{"formula": "CaLa", "case": "(110)-oriented film, around 10 Å thick, {100} surface in the parent cubic setting, substitutional Sr on the outermost Ca sites", "xc": "PBEsol", "density of states within about 0.2 eV of the Fermi level [states/eV per atom]": 1.613}
{"formula": "DyNiIn2", "sg": "Cmcm", "case": "(001) face, thickness t = 3.7 Å", "xc": "r2SCAN", "magnetic moment [μB/atom]": 1.31}
{"formula": "MnRhP", "sg": "Pnma", "xc": "HSE06", "magnetic moment [μB/atom]": 1.12, "measured": "MnRhP (Fe2P type, P-62m): saturation moment per atom = 1 μB"}
{"formula": "CdSnZn2Te4", "sg": "I-4", "case": "(100) face, thickness t = 9.8 Å", "xc": "r2SCAN", "electron affinity [eV]": 4.29}
{"formula": "Y2H2ClI3", "sg": "P3m1", "xc": "HSE06+D3", "calculated widest gap near the Fermi level [eV]": 3.973, "calculated gap between filled and empty levels [eV]": 3.973}
{"formula": "BeHgS2", "sg": "I-42d", "case": "(110) face, thickness t = 5.8 Å", "xc": "WC", "remark": "doubtful: it includes the strain energy of another functional's geometry", "surface energy [J/m2]": 0.44}
{"formula": "Ag7Zn2Ga2", "sg": "Imm2", "case": "(010) surface, 17.6 Å film", "xc": "r²SCAN+SOC", "work function [eV]": 4.29}
{"formula": "Ta8Pd", "sg": "I4/mmm", "case": "(100) face, thickness t = 19.3 Å", "xc": "HSE06", "density of states within about 0.2 eV of the Fermi level [states/eV per atom]": 0.678}
{"formula": "In3Au", "sg": "Fm-3m", "xc": "PBEsol", "remark": "doubtful: the cell and its end members may not have kept one structure", "energy of mixing from Au and In in the Im-3m structure [meV/atom]": -15.37}
{"formula": "La2NiGeO6", "sg": "C2/m", "xc": "r2SCAN", "remark": "not the ground state", "lattice constant a [Å]": 9.501, "lattice constant b [Å]": 5.463, "lattice constant c [Å]": 5.549}
{"formula": "PtAl4Si", "sg": "R-3m", "case": "(10-10) surface, 6.1 Å film", "xc": "HSE06", "work function [eV]": 4.34}
{"formula": "FeCo4Al3", "sg": "P4/mmm", "case": "(110) surface, 10.0 Å film", "xc": "r2SCAN", "remark": "doubtful", "work function [eV]": 4.86}
{"formula": "Si2GeSn", "sg": "Ama2", "case": "(100) face, H-capped slab of thickness 10.0 Å", "xc": "r2SCAN", "electron affinity [eV]": 3.59}
{"formula": "Sc5Co4Ga", "sg": "P4/mmm", "case": "(110) face, thickness t = 8.8 Å", "xc": "HSE06", "density of states within about 0.2 eV of the Fermi level [states/eV per atom]": 0.344, "largest spin moment on one atom [μB]": 1.633}
{"formula": "Ca4AuSnN2", "sg": "Amm2", "case": "(010) face, thickness t = 3.5 Å", "xc": "r2SCAN", "calculated band gap [eV]": 0.00}
{"formula": "Cd3B2O6", "sg": "P-1", "case": "neutral Cd_i center, 44-atom supercell, elemental reference states", "xc": "PBEsol", "formation energy [eV]": 2.45}